compound  system  theory  remark  ¹¹⁹Sn isotropic hyperfine parameter [MHz]  anisotropic ¹¹⁹Sn hyperfine coupling constant b (A∥ = a + 2b) [MHz]
rutile O2Sn  complex of Ga at the Sn position and a vacant O site, charge +2, spin 1/2, about Cs symmetry, nucleus: Sn with 6 O at 2.02 to 2.20 Å, 2.2 Å from the atom with the most spin  DD-PBE0 on HSE06 geometries  the isotropic part lacks core polarization  118  6.12